- 3C-SiC, (111) plane strained biaxially by -3%: GFN1-xTB (tight binding) me* 0.42 m₀ [experiment: unstrained SiC (zincblende, F-43m): electron mass = 0.31 m_e]